First-principles data

Compound & System & Method & Remark & ΔE_f at the gate-electrode Fermi level, O2 and N2 molecules as references [eV] \\
\hline
O on N's site in a stack of amorphous HfO2 between TaN(001) electrodes & 4.5 Å deep in the electrode from interface 1, site with 6 Ta nearest neighbours, areal density 8.0×10¹³ cm⁻² & LAK & one site in one model; not checked against measurements & -0.91 \\